Simulation summary

Q: What does HSE06 give for TlCdP3O6 (space group R3)?
A: The calculated band gap is 4.4 eV.

Task: estimate the r2SCAN result for Ca2SrSi (space group P4/mmm).
Answer: mean Fermi velocity 3.836 10⁵ m/s, Drude plasma energy (mean over directions) 3.676 eV, Drude plasma energy (in the basal plane) 3.678 eV, Drude plasma energy (along c) 3.670 eV, resistivity times mean free path, ρλ (mean over directions) 20.26 10⁻¹⁶ Ω m² and resistivity times mean free path, ρλ (in the basal plane) 22.94 10⁻¹⁶ Ω m²

Task: estimate the r2SCAN result for Pd2PtSc (space group P4/mmm) (at 15 GPa).
Answer: lattice constant a 3.893 Å, lattice constant c 3.860 Å, density 12.85 g/cm³, mean distance to the nearest neighbour 2.741 Å, shortest distance from Sc to its first shell of neighbours 2.741 Å and longest distance from Sc to its first shell of neighbours 2.753 Å

Task: estimate the SCAN result for LaRu2AsP (space group I4mm).
Answer: formation energy -1.0 eV/atom

Task: estimate the rev-vdW-DF2 result for Zn2Cd4SSe5 (space group P3m1) (remark: doubtful: it includes the strain energy of another functional's geometry).
Answer: formation energy -0.6 eV/atom

Q: What does GLLB-SC give for HgMg3Se4 (space group P-43m)?
A: The hole mass (harmonic mean over directions) is 0.466 m_e.

Q: What does LDA+U give for GdKPo2 (space group P63/mmc)?
A: The electron effective mass is 0.42 m_e.

Q: What does PBEsol give for Sn2AuCo (space group P-3m1)?
A: The lowest optical phonon at the zone centre (negative if imaginary) is 98.60 cm⁻¹, the resistivity from phonons at 300 K (in the basal plane) is 7.974 μΩ cm, the resistivity from phonons at 300 K (along c) is 30.21 μΩ cm, the electron-phonon coupling constant λ is 0.313 and the electrons' mean free path at 300 K is 10.17 nm.

Task: estimate the TM result for AlInCa (space group P-62m) (remark: doubtful: it includes the strain energy of another functional's geometry).
Answer: formation energy -0.3 eV/atom

Task: estimate the rev-vdW-DF2 result for PtTi2N (space group R-3m).
Answer: density of states within about 0.2 eV of the Fermi level 0.588 states/eV per atom and mean Fermi velocity 3.400 10⁵ m/s

Task: estimate the evGW@r2SCAN result for SnRb2BrI3 (space group Immm).
Answer: calculated band gap 2.1 eV

Q: What does PET-OMAD-S+D3(BJ) (machine-learned potential) give for PdSe2Br2Cl4 (space group P-1) (at 2 GPa)?
A: The lowest optical phonon at the zone centre (negative if imaginary) is 49.86 cm⁻¹.

Task: estimate the r2SCAN result for Pb4S2SeTe (space group I-42m).
Answer: volume 40 Å³/atom

Q: What does BEEF-vdW give for orthorhombic ScGdO3 (ε_[001] = -2%, uniaxial)?
A: The magnetic moment is 1.4 μB/atom.

Task: estimate the PET-OMAD-S (machine-learned potential) result for kesterite-type ZnCu2GeS4.
Answer: mean lattice thermal conductivity at 300 K 9.589 W/(m K), lattice thermal conductivity across the c axis at 300 K 9.585 W/(m K), lattice thermal conductivity along the c axis at 300 K 9.596 W/(m K) and mean lattice thermal conductivity at 300 K with a single isotope of each element 9.722 W/(m K)

Q: What does SevenNet-0 (machine-learned potential) give for Zn2BeMgS4 (space group P3m1) (remark: without LO-TO splitting)?
A: The highest zone-center phonon is 568 cm-1.

Task: estimate the MACE-MPA-0 (machine-learned potential) result for AlB2-type CrB2 (space group P6/mmm) ((11-20) plane strained biaxially by +1.5%).
Answer: energy relative to the unstrained cell 5.601 meV/atom and mean in-plane stress, positive in tension 7.644 GPa

Q: What does r2SCAN give for Ni2Cu2Ti (space group I4/mmm) (at the lattice parameters of TiCu2Al2)?
A: The density of states within about 0.2 eV of the Fermi level is 0.837 states/eV per atom, the spin polarisation near the Fermi level is -19.24 % and the largest spin moment on one atom is 0.815 μB.

Q: What does HSE06+D3(BJ) give for OsOBr2 (space group Immm)?
A: The formation energy is -0.6 eV/atom.

Task: estimate the PBEsol result for AlAuTa (space group P63/mmc).
Answer: bulk modulus 184 GPa

Q: What does r2SCAN give for MoP (space group P-6m2) (+1.5% shear strain between [11-20] and [1-100])?
A: The resistivity at 300 K is 11 μΩ cm.

Q: What does PBEsol+SOC give for AgPtPd2 (space group P4/mmm) (remark: without LO-TO splitting)?
A: The highest zone-center phonon is 205 cm-1.

Task: estimate the LDA result for Pd2PtMg (space group P4/mmm) ((001) plane strained biaxially by +2%).
Answer: volume 15 Å³/atom

Task: estimate the r2SCAN+rVV10 result for Pb4Te2Br3Cl (space group Cm).
Answer: volume 34 Å³/atom